First-principles data

We ran r2SCAN on a neutral missing tin atom (v(Sn)) (site 3 of 3) in Ba2AgZn3Sn4 (#115) (simulation box of 30 atoms) and found that its average outward breathing displacement of the defect's nearest neighbours is -0.315 Å and its maximum host-atom displacement Δr_max is 0.747 Å.

We ran r2SCAN on a neutral Zn vacancy (5-fold site) in Ca2Zn3Ga4Si (P-4m2) (30-atom cell) and found that its average outward breathing displacement of the defect's nearest neighbours is -0.133 Å and its maximum host-atom displacement Δr_max is 0.146 Å.

When neutral magnesium on the gallium site (Mg(Ga)) in MgPt2Ga (#194) (simulation box of 32 atoms) is calculated with r2SCAN, the average outward breathing displacement of the defect's nearest neighbours is 0.062 Å and the maximum host-atom displacement Δr_max is 0.063 Å.

We ran r2SCAN on a neutral missing aluminum atom (v(Al)) in ordered In0.875Al0.125 (#225) (simulation box of 32 atoms) and found that its average outward breathing displacement of the defect's nearest neighbours is -0.032 Å and its maximum host-atom displacement Δr_max is 0.032 Å.